First-principles data

According to BEEF-vdW on rescaled rev-vdW-DF2 geometries, one Ru atom filling a single Zr vacancy 1.1 Å beneath the Si-terminated (021) facet of ZrSi2 (axes c < a < b) (remark: the same calculation in rev-vdW-DF2 missed its lab check on pure metals) has a substitution energy (Ru taken from solid Ru, Zr returned to solid Zr) of 1.13 eV and a segregation energy (from the like site 4.6 Å deep, negative if this site is favored) of -1.40 eV.
According to harmonic transition-state theory on RPBE//rev-vdW-DF2, ring-opening reaction of cyclo[C(CH3)(O)CHCHCHCH]* to adsorbed CH3C(O)CHCHCHCH over Ru(0001) has a log10 of the forward rate constant in s⁻¹ (200 °C) of 4.8, a log10 of the forward rate constant in s⁻¹ (300 °C) of 6.2, a log10 of the forward rate constant in s⁻¹ (400 °C) of 7.3 and a log10 of the backward rate constant in s⁻¹ (300 °C) of 2.0.
According to DFT (r2SCAN), an O atom (bonded to 2 In, 1 Ga and 1 Zn; to 1 In, 1 Ga and 1 Zn without the defect; 3.98 Å from the defect) at an O vacancy holding one H (charge +1; as H on metal; the missing O was bonded to 1 In, 1 Ga and 2 Zn; nearest metals Ga at 1.9 Å, In at 2.3 Å, Zn at 2.6 Å, Zn at 3.1 Å and In at 3.6 Å) in amorphous InGaZnO4 (remark: such values missed their lab check; a learned potential made the glass; includes a lasting rearrangement of the glass) has a quadrupole coupling C_Q of ¹⁷O of 2.46 MHz and a field-gradient asymmetry η of 0.40.
At the r2SCAN+rVV10 level, an O atom (bonded to C; one of 4 alike) of intact adsorbed W(CO)6 on pristine NiSi(010) in the Pnma setting with b as the smallest lattice parameter (at a coverage of 0.89/nm²) (remark: the thin slab distorts; the surface is metastable, as it has a lower form; a bond of the surface opens) shows a bond length O-C of 1.15 Å and a height above the adsorbate-free surface's top heavy atom of 3.8 Å.
At the DD-r2SCAN level, the (H_i–B_Mg) defect complex in magnesia (MgO) (most stable configuration of each charge state) (remark: not checked against measurements) shows a lowest principal value of the elastic dipole (positive if it expands the crystal) (charge +2, Fermi level at the valence band top) of 1.6 eV, a middle principal value of the elastic dipole (positive if it expands the crystal) (charge +2, Fermi level at the valence band top) of 5.8 eV and a highest principal value of the elastic dipole (positive if it expands the crystal) (charge +2, Fermi level at the valence band top) of 14.3 eV.
According to ωB97M-V//PBE0-D3(BJ), gaseous PbF2 has a ground-state spin multiplicity of 1.
According to DFT (r2SCAN), an unsaturated bond on a Si atom bonded to three other Si atoms, close to the interface of Si2N2O on Si(001) (1.0 Å into the Si from interface 2, total charge 0, reaction: Si-H → bare Si + H on a nearby anion) (remark: one path at one site in one model; the same calculation in HSE06 missed its lab check) has a forward barrier of 2.68 eV, a reverse barrier of 1.33 eV and a reaction energy (final less initial state) of 1.34 eV.
According to r2SCAN molecular dynamics, one impact of a neutral 15 eV He atom on W(100) without adsorbates (incidence along the surface normal, impact parameters of 1.86 Å and 1.99 Å with respect to two first-layer W atoms, surface temperature 0 K, depth counted downward from the top host atom) (remark: one trajectory, not a mean) has a depth of the projectile (at 17.4 fs) of 0.90 Å, a depth of the projectile (at 20.8 fs) of 1.14 Å, a depth of the projectile (at 22.8 fs) of 1.22 Å, a depth of the projectile (at 30.5 fs) of 0.98 Å, a depth of the projectile (at 41.7 fs) of -0.49 Å and a depth of the projectile (at 50.5 fs) of -1.98 Å.
According to transition-state theory on r2SCAN+rVV10, bis(ethylcyclopentadienyl)ruthenium adsorbed on a full inhibitor layer of benzotriazole (bound by benzotriazole + NH2* → C6H4N3* + NH3; 3.4 per nm²) on amorphous Si3N4 with surface densities of 4.3 NH2 and 4.3 NH per nm² (A = 1.16 nm² per cell) (remark: not checked against measurements; one patch of a glass that a learned potential made; the slab has a lower form; with estimated vibrations) has a Arrhenius activation energy of molecular desorption (250 °C) of 0.59 eV, a log10 of the prefactor of molecular desorption in s⁻¹ (250 °C) of 18.2, a log10 of the rate constant of molecular desorption in s⁻¹ (150 °C) of 11.2 and a log10 of the rate constant of molecular desorption in s⁻¹ (250 °C) of 12.5.
At the harmonic transition-state theory on rev-vdW-DF2 level, Me-amd loss from adsorbed Al(Me-amd)I2, giving AlI2* + Me-amd*, on Al/Sc-terminated Al3Sc(111) (Me-amd: N,N'-dimethylacetamidinate) (remark: this method missed its lab check on barriers; an adsorbate has partly split; DFT didn't follow the whole path) shows a log10 of the forward rate constant in s⁻¹ (200 °C) of 2.3, a log10 of the forward rate constant in s⁻¹ (300 °C) of 3.9 and a log10 of the forward rate constant in s⁻¹ (400 °C) of 5.0.
At the LDA on r2SCAN+rVV10 geometries level, a shorted capacitor of wurtzite GaN (0001) between Rh(111) electrodes (8 cation planes thick, fcc Rh strained to fit the film, abrupt single-domain model) (remark: the same calculation in r2SCAN+rVV10 missed its lab check; includes any change in the interface's bonding) shows a change in the electron barrier on polarization switching (pointing away from the electrode minus toward it) of -0.17 eV.
According to optB88-vdW//rev-vdW-DF2, the surface reaction SiI3CH2CHCH2_ads → SiI2CH2CHCH2_ads + I_ads on CoSi(100), Co/Si termination (remark: the same calculation in rev-vdW-DF2 missed its lab check) has an activation barrier from the adsorbed reactant of 0.20 eV and an energy of the transition state relative to the gas-phase reactant of -2.16 eV.
At the RPBE on rescaled rev-vdW-DF2 geometries level, Mo in place of one Rh atom 4.0 Å below the Rh(110) surface (remark: the same calculation in rev-vdW-DF2 missed its lab check on pure metals) shows a substitution energy (Mo taken from solid Mo, Rh returned to solid Rh) of -1.07 eV and a segregation energy (from the like site 5.2 Å deep, negative if this site is favored) of -0.09 eV.
At the transition-state theory on r2SCAN+rVV10 level, tricarbonyl(trimethylenemethane)ruthenium adsorbed on a full inhibitor layer of ethanol (bound by EtOH → C2H5O* + ½ H2; 4.2 per nm²) on clean (111) facet of Pt (A = 1.67 nm² per cell) (remark: not checked against measurements; the reference layer relaxed to a lower form; with estimated vibrations) shows a log10 of the rate constant of molecular desorption in s⁻¹ (150 °C) of 12.7.
At the HSE06 on r2SCAN geometries level, an O atom (bonded to 3 In and 1 Ga at 1.96 to 2.33 Å) in amorphous ternary oxide containing indium and gallium in a mole ratio of 3 to 1 (defect-free quenched configuration #2) (remark: such values missed their lab check; a learned potential made the glass) shows a quadrupole coupling C_Q of ¹⁷O of 2.90 MHz.
At the r2SCAN-D4/SMD//B3LYP-D4 with no outer waters level, the aqueous conversion of [Zn(SO4)2(H2O)4]²⁻ (octahedral, singlet, ligand bound by 2 sulfuryl O) to [Zn(SO4)2(H2O)3]²⁻ (square pyramidal, singlet, ligand bound by 2 sulfuryl O) (balanced by liquid water; ligand, in any protonation state: sulfate) (remark: not checked against measurements) shows a standard Gibbs energy change at 25 °C of 6.2 kJ/mol.
According to HSE06 on r2SCAN+rVV10 geometries, planar-constrained hexagonal h-Al0.67Sc0.33N with 8.33% of the cations replaced by Y (pinned to the wurtzite polymorph's (0001) surface mesh, biaxial in-plane strain of +2%, cation disorder from a single Al28Sc16Y4N48 SQS) (remark: not checked against measurements) has a highest filled level relative to the wurtzite film's (aligned at the anions) of 0.98 eV and a lowest empty level relative to the wurtzite film's (aligned at the anions) of -0.72 eV.
At the CCSD(T)//ωB97X-D3(BJ) level, the gas-phase reaction e + Cu(CO)2 → CO⁺ + Cu(CO) + 2e (remark: not checked against measurements) shows a thermochemical threshold energy at 0 K of 15.18 eV.
At the LAK level, tetragonal YC2 in I4/mmm (remark: not checked against measurements) shows a Fermi surface area summed over both spins of 28.6 Å⁻², a mean Fermi velocity of 10.5 ×10⁵ m/s and a density of states at the Fermi level of 0.248 states/(eV atom).
At the transition-state theory on r2SCAN+rVV10 level, the reaction Zn-O + H2O → Zn-OH + H-O of one molecule with one Zn-O bond in amorphous Zn2SiO4 (at one 2.09 Å bond picked for a low product, with the attacked Zn bonded to 4 O, and the leaving O to 1 Si and 2 Zn at angles of 97° and 137° to the bond) (remark: not checked against measurements; a learned potential made the glass; rough, as the saddle's unstable mode wasn't resolved; a higher saddle may lie on the way; no tunnelling or back reaction) shows a log10 of the prefactor in s⁻¹ (including the zero-point term, 25 °C) of 13.8, a log10 of the prefactor in s⁻¹ (including the zero-point term, 400 °C) of 13.0 and a log10 of the prefactor in s⁻¹ (including the zero-point term, 900 °C) of 12.8.
At the PBEsol ΔSCF on r2SCAN geometries level, a Ti atom (bonded to 2 O at 1.91 to 1.95 Å and 5 N at 2.07 to 2.59 Å; 0.4 Å outside the electrode's outer plane) in a stack of MIM structure with a monoclinic ZrO2(010) dielectric, TiN(001) electrodes and 5.5 × 10¹⁴ cm⁻² of excess O (remark: atoms' shifts narrowly missed their lab check; one small model of the interface) shows a core-level Ti 2p3/2 binding energy (from the Fermi level, calibrated to one measured line) of 456.69 eV, a core-level Ti 2p binding-energy shift (relative to the mean line inside the electrode) of 1.20 eV, an initial-state part of the Ti 2p shift (relative to the mean line inside the electrode) of 1.10 eV and a final-state (screening) part of the Ti 2p shift (relative to the mean line inside the electrode) of 0.10 eV.
At the transition-state theory on optB88-vdW//r2SCAN+rVV10 level, MoCl5 adsorbed on a-Al2O3 slab with 7.2 surface OH per nm² (1.11 nm² slab cell, gas phase at 10 Pa) (remark: not checked against measurements; includes a rearrangement of the surface; one patch of a glass that a learned potential made; the reference surface relaxed to a lower form; the slab has a lower form) shows a log10 of the equilibrium fractional coverage by the intact molecule, ignoring reactions (250 °C) of 0.0.
According to DFT (r2SCAN), Rh_Ga in gallium(III) nitride (GaN) (μ_tot(q = 0) = 2 μB, μ_tot(q = -1) = 3 μB) has a mass-weighted displacement ΔQ between the charge states (0/-1) of 1.52 amu^½ Å and a largest displacement of an atom between the charge states (0/-1) of 0.20 Å.
According to HSE06 on r2SCAN geometries, Si substituting for Ga at the Ga core of a 30° Shockley partial in gallium(III) arsenide (GaAs) in F-43m (Burgers vector 1/6⟨112⟩, line along ⟨110⟩, glide plane (111), core structure: glide set, with its core atoms paired along the line, one defect per 16.0 Å of line) (remark: the same calculation in r2SCAN missed its lab check in Si; includes the potential of a charged line, which depends on the cell) has a binding energy to the dislocation (positive if they attract, Fermi level 0.42 eV above the valence band) of 0.67 eV and a binding energy to the dislocation (positive if they attract, Fermi level 1.27 eV above the valence band) of 0.67 eV.
At the ωB97M-V//r2SCAN+rVV10 level, the reaction O-GaEt2* + H2O + H2O → O-GaEt(OH)* + C2H6 + H2O (co-reactant's ligand exchange; following O-H* + GaEt3 → O-GaEt2* + C2H6; the grafted Ga is bonded to one O and one OH of the surface) on α-cristobalite SiO2(101) with 4.9 single silanols per nm² (1.63 nm² cell) (remark: not checked against measurements) shows a co-adsorption energy of both molecules before reaction (negative if bound) of -1.40 eV, a reaction energy (from the separated reactants to the separated products) of -0.57 eV, a reaction energy (from the separated reactants to the separated products, at the best site found) of -1.09 eV, a reaction energy (from the separated reactants to the adsorbed products, before desorption) of -1.02 eV and a desorption energy of both gaseous products of 0.45 eV.
According to PBE0-D3(BJ)/SMD//B3LYP-D4 with no outer waters, the aqueous half-reaction [MoOCl2(OH)2(H2O)]⁻ + H⁺ + e⁻ ⇌ [MoCl2(OH)3(H2O)]⁻ (remark: the same calculation in ωB97M-V/SMD missed its lab check; the method's mean absolute error on like measurements is 0.38 V) has a standard reduction potential vs SHE of -0.14 V.
At the RPBE//rev-vdW-DF2 level, the reaction Al(C2H5)(Cp)* → Al(C2H5)* + (Cp)* on Al-terminated Al3Ta(110) (remark: the saddle has no imaginary mode on a rigid slab) shows an activation barrier from the adsorbed reactant of 0.15 eV.
At the harmonic transition-state theory on RPBE//rev-vdW-DF2 level, ring-opening reaction of cyclo[CCCCHCHCH]* to adsorbed CCHCHCHCC over Mo(321) (remark: the barrier may be too low, as DFT didn't follow the whole path) shows a log10 of the forward rate constant in s⁻¹ (200 °C) of 7.5, a log10 of the forward rate constant in s⁻¹ (300 °C) of 8.5, a log10 of the forward rate constant in s⁻¹ (400 °C) of 9.2 and a log10 of the backward rate constant in s⁻¹ (300 °C) of 0.6.
According to r2SCAN ΔSCF, the (H_i–Cu_Zn) defect complex in zinc(II) oxide (ZnO) (charge 0, atom: O with 3 Zn at 1.94 Å and 1 Cu at 2.28 Å, 2.3 Å from the defect) (remark: such values missed their lab check) has a core-level O 1s binding-energy shift (relative to the perfect crystal) of -0.61 eV, an initial-state part of the O 1s shift (relative to the perfect crystal) of -0.44 eV and a final-state (screening) part of the O 1s shift (relative to the perfect crystal) of -0.17 eV.
At the ωB97M-V//ωB97X-D3(BJ) level, the gas-phase dissociative ionization e⁻ + ZnEt(tBu) → ZnEt + tBu⁺ + 2 e⁻ (remark: not checked against measurements) shows a thermochemical threshold energy at 0 K of 9.10 eV.
According to r2SCAN+rVV10, the reaction Si-H* + SiH2I2 → Si-I* + SiH3I on H-terminated Si(100)-(2×1), one H per surface dimer atom (A = 1.18 nm² per cell) (remark: not checked against measurements) has a reaction energy (from the separated reactants to the adsorbed products) of -0.51 eV, a reaction energy (from the separated reactants to the separated products) of -0.25 eV and a desorption energy of the gaseous product of 0.26 eV.
At the harmonic transition-state theory on optB88-vdW//rev-vdW-DF2 level, the reaction Al(CH3)2* + RhF6* → Al(CH3)2F* + RhF5* on the Al/Rh-terminated RhAl(110) surface (remark: the same calculation in rev-vdW-DF2 missed its lab check on barriers; only an estimate, as no saddle converged) shows a log10 of the backward rate constant in s⁻¹ (300 °C, per site at unit coverages) of -24.9.